Simulation summary

- the aqueous cleavage of the Si-N bond of Si(NH2)-NH at a corner of the cage Si4(NH)6, whose other corners bear H (a cluster model of silicon nitride) by water, 3 further explicit waters, in pure water, an alternative to the lowest path found, direct path with no adduct: ωB97M-V/C-PCM//B3LYP-D4 (remark: this method missed its lab check; ωB97M-V's Si-N barriers are far below those from measured etch rates) Gibbs energy barrier at 25 °C (largest rise from the reactants or any minimum reached first) 93.1 kJ/mol
- antipolar orthorhombic (Pbca) Hf0.5Zr0.5O2 with Sb on 18.8% of the cation sites and compensating vacancies on 4.69% of the O sites, stress-free, one quasi-random Hf13Zr13Sb6O61 cell: r2SCAN+rVV10 (remark: the antipolar phase is strongly distorted) effective coordination number of Sb 4.5, mean bond length of Sb 2.130 Å, effective coordination number of Hf 6.6, mean bond length of Hf 2.132 Å, effective coordination number of Zr 6.5, mean bond length of Zr 2.144 Å
- NiAs-type NiBi: DFT (r2SCAN) (remark: not checked against measurements) squared Drude plasma energy (along a) 44.4 eV², squared Drude plasma energy (along c) 34.4 eV²
- 6-coordinate surface site on α-AlF₃(01-12), ligand transfer F* + SiHCl(CH3)2 → Cl* + SiHF(CH3)2, which hands Cl to a top Al atom (originally bonded to 6 F), 1.92 nm² cell: r2SCAN+rVV10 length of the new Cl-Al bond in the product 2.14 Å
- AlN(0001), with NH2 on three in four of the top Al atoms and NH3 on the rest, carrying the product of N-H* + MoF6 → N-MoF5* + HF, reaction MoF5* + H2 → MoHF4* + HF, 1.00 nm² cell, gas at 10 Pa: transition-state theory on HSE06-D3(BJ)//r2SCAN+rVV10 (remark: not checked against measurements; a lower path may exist; the polar slab has an unscreened field; the precursor's own reaction is doubtful; the reference surface relaxed to a lower form) Arrhenius activation energy of the reaction from the adsorbed state (250 °C) 1.36 eV, log10 of the rate constant of the reaction from the adsorbed state in s⁻¹ (250 °C) -3.5, log10 of the reaction probability per collision (250 °C) -16.5
- intermetallic Mo₃Al (Pm-3n, No. 223), free-standing (100) slab, 0.43 nm thick,, 3 atomic layers, both faces Al/Mo-terminated, 300 K, current along the less conductive in-plane <100> axis: RPBE on rescaled r2SCAN geometries (remark: not checked against measurements; functionals differ widely on its moments) ballistic conductance per width (Fermi level shifted by -0.2 eV) 5.65 G₀/nm, ballistic conductance per width (Fermi level shifted by -0.1 eV) 4.54 G₀/nm, ballistic conductance per width (Fermi level shifted by +0.1 eV) 4.73 G₀/nm, ballistic conductance per width (Fermi level shifted by +0.2 eV) 3.99 G₀/nm
- yttrium osmium boride (Y₃Os₈B₆) (Fmmm, No. 69), r2SCAN structure, axes a < b < c: LAK + Boltzmann transport with a constant mean free path (remark: not checked against measurements) transverse orbital magnetoresistance Δρ/ρ (averaged over three axes, with field times mean free path at 100 T nm) 3.8 %, transverse orbital magnetoresistance Δρ/ρ (averaged over three axes, with field times mean free path at 1000 T nm) 79 %, longitudinal orbital magnetoresistance Δρ/ρ (averaged over three axes, with field times mean free path at 100 T nm) 1.8 %, longitudinal orbital magnetoresistance Δρ/ρ (averaged over three axes, with field times mean free path at 1000 T nm) 27 %
- Hf₀.₅Zr₀.₅O₂ (polar orthorhombic Pca2₁) doped with La on 6.25% of the cation sublattice and charge-balanced by vacancies on 1.56% of O sites, stress-free, one quasi-random Hf15Zr15La2O63 cell, uniform polarization reversal with the polar and spacer layers swapping roles: DFT (LDA) (remark: not checked against measurements) switching barrier 46.5 meV per formula unit, energy of the reversed state relative to the start, with the dopants left in place 29.5 meV per formula unit, spontaneous polarization (half the charge switched along c) 49.1 μC/cm²
- SiHCH₃ adsorbed on the Cu (111) facet: rev-vdW-DF2 shortest bond from adsorbate Si to surface Cu 2.28 Å, shortest bond from adsorbate H to surface Cu 1.71 Å, C-H bond length within the adsorbate 1.10 Å, C-Si bond length within the adsorbate 1.88 Å, Si-H bond length within the adsorbate 1.62 Å
- porous OSG (SiCOH) network of composition Si₂₇C₁₈O₄₅H₅₄ with three Si atoms for every two methyl groups, one CO molecule, at one cell's bottleneck, centred 2.93 Å from the nearest atom of the undisturbed glass, closest contact C to H 2.85 Å: rev-vdW-DF2 on r2SCAN+rVV10 geometries (remark: not checked against measurements; the glass is a bond-switching model; what the saddle joins is unconfirmed; a lower path may be missing; the top is approximate, as no saddle converged) barrier to permeation (highest point of the easiest path through the glass, relative to the free gas) -0.12 eV, barrier to diffusion (highest point of the easiest path through the glass, relative to the lowest site) 0.10 eV
- gaseous NiMe2, name: dimethylnickel: B2GP-PLYP-D3(BJ)//ωB97X-D3(BJ) (remark: not checked against measurements; the double hybrid and the other functionals disagree; a ground state's spin is unsure; spin-contaminated; an electronic state is unsure) vertical electron affinity 0.38 eV
- a free-standing (001) film of 2 cation layers cut from monoclinic (P21/c) ZrO2, bare: PBEsol on r2SCAN+rVV10 geometries (remark: not checked against measurements; it may have no barrier to the lower form; only metastable) surface energy (mean of both faces) 1.73 J/m2, energy relative to the bulk monoclinic (P21/c) phase 1446.8 meV per cation, magnitude of the difference between its faces' vacuum levels 0.04 eV
- reaction Si2Cl6* → 2 SiCl3* on Ni/Si-terminated NiSi(111) precovered with 2.6 Si per nm², 1.16 nm² cell: optB88-vdW//rev-vdW-DF2 (remark: the same calculation in rev-vdW-DF2 missed its lab check on clean surfaces' barriers; only an estimate, as no saddle converged; the clean surface's value is doubtful; it binds differently on the clean surface) energy of the transition state less that on the clean surface, both relative to the gas 0.38 eV
- Si2N2O (Cmc21), Al on Si's site next to a vacancy of O, charge -1: DFT (r2SCAN) (remark: such values missed their lab check) initial-state N 1s binding-energy shift from the perfect crystal (one atom 3.4 Å from the defect's centre) -0.66 eV
- bare monoclinic HfO2(-111), one impact of a neutral 25 eV H atom, incident along the normal, aimed at a point 0.1 Å from the highest Hf atom, on a line that passes 1.69 Å from O at the top and 0.10 Å from Hf 0.9 Å below the top, slab at 0 K: r2SCAN molecular dynamics (remark: not checked against measurements; one trajectory, not a mean) kinetic energy of the reflected H 24.43 eV, share of its energy that the reflected H keeps 97.7 %, exit angle of the reflected H (from the normal) 19 degrees, scattering angle of the reflected H (from its incident direction) 161 degrees
- amorphous In-Ga-Zn oxide (In:Ga:Zn = 1:2:1), Ga atom (neighbours O at 1.84, 1.85 and 1.88 Å; H at 1.56 Å; nearest metal Ga at 3.09 Å; 1.56 Å from the defect) at an O vacancy holding one H (charge -1; as H on metal; the missing O was bonded to 1 In, 1 Ga and 1 Zn; nearest metals Ga at 1.7 Å, In at 2.1 Å, Zn at 2.5 Å, Ga at 2.9 Å and Ga at 3.1 Å): HSE06 ΔSCF on r2SCAN geometries (remark: not checked against measurements; a learned potential made the glass; it may ionize in a larger cell; metals trap two of the electrons, and in HSE06 such forms are almost never as stable as charge +1; without the cell's charged background, about 0.2 eV higher per unit of positive charge) core-level Ga 2p binding-energy shift (relative to its element's mean in the defect-free film) -0.35 eV
- (111) twin boundary in C54 TiSi₂, with a the shortest axis and c the longest: DFT (PBEsol) (remark: not checked against measurements; the cut leaves faces that lie above the crystal's plain ones) work of separation 3.50 J/m²
- polar orthorhombic (Pca21) Hf0.5Zr0.5O2 with La on 3.12% of the cation sites, Y on 3.12% of the cation sites and compensating vacancies on 1.56% of the O sites, stress-free, one quasi-random Hf15Zr15LaYO63 cell, uniform polarization reversal with oxygen crossing the cation planes, through Pbcm: DFT (PBEsol) (remark: not checked against measurements) switching barrier 142.6 meV per formula unit, energy of the reversed state relative to the start, with the dopants left in place -2.4 meV per formula unit, spontaneous polarization (half the charge switched along c) 65.9 μC/cm²
- heavily doped SiGe (F-43m) with 1.56% substitution of Ge by In ([In] = 3.7×10²⁰ cm⁻³), ordered alloy, periodic array of neutral dopants, at the undoped r2SCAN lattice, no spin-orbit coupling: DFT (r2SCAN) (remark: not checked against measurements) Fermi level below the valence band edge (undoped host with as many holes in rigid bands) 0.190 eV, density of states at the Fermi level (undoped host with as many holes in rigid bands) 3e+21 per eV per cm³
- otherwise clean 2×1-reconstructed Si(001) under an in-plane strain of −3.0%, reaction BH2* → BH* + H* (decomposition of an adsorbed fragment; the group's H moves to a surface Si atom that is three or more bonds from its site, and its B atom bonds to a surface Si atom that is two bonds from its site) at the two atoms of one dimer (Si-BH2 and Si-H), 2.22 nm² cell: transition-state theory on HSE06-D3(BJ)//r2SCAN+rVV10 (remark: r2SCAN+rVV10 missed its lab check on barriers; a state with two lone dangling bonds may have a lower, spin-polarized form; the surface rearranged as it relaxed) log10 of the rate constant of crossing the barrier in s⁻¹ (400 °C) -0.6, log10 of the rate constant of crossing the barrier in s⁻¹ (600 °C) 2.7, log10 of the rate constant of crossing the barrier in s⁻¹ (800 °C) 4.7, log10 of the rate constant of crossing the barrier in s⁻¹ (1000 °C) 6.2
- anatase-phase TiO₂ in which hafnium replaces 1 of the titanium atoms in 8 formula units, (101) film at 0% biaxial strain, space group P-42m: DFT (PBEsol) (remark: not checked against measurements) strain energy relative to the stress-free cell 0.0 meV per formula unit, mean in-plane stress (positive if tensile) 0.0 GPa
- amorphous Al2O3 on amorphous SiO2, O atom (bonded to 3 Al at 1.78 to 1.89 Å; 5.5 Å into the amorphous Al2O3 from the interface) in a stack: r2SCAN ΔSCF on HSE06 geometries (remark: atoms' shifts narrowly missed their lab check; one small model of the interface) core-level O 1s binding-energy shift (relative to the mean line inside the amorphous Al2O3) 0.49 eV
- SiH₃OC(CH₃)(CHC(CH₃)(O))(ads) on Mo(321): detailed balance with unit sticking on optB88-vdW//rev-vdW-DF2 (remark: the same calculation in rev-vdW-DF2 missed its lab check on binding energies; a lower, chelated state may have been missed; some starts fell apart, so it may be short-lived) log10 of the desorption rate constant in s⁻¹ (200 °C) -23.3, log10 of the desorption rate constant in s⁻¹ (300 °C) -15.7, log10 of the desorption rate constant in s⁻¹ (400 °C) -10.4
- an isolated pair of neutral O and Ne atoms, lowest electronic state found, head-on collision, by centre-of-mass energy: scalar-relativistic MP2 (remark: not checked against measurements) distance of closest approach (at 1 eV) 1.782 Å, distance of closest approach (at 3 eV) 1.527 Å, distance of closest approach (at 10 eV) 1.083 Å, distance of closest approach (at 30 eV) 0.843 Å, distance of closest approach (at 100 eV) 0.628 Å, distance of closest approach (at 300 eV) 0.4515 Å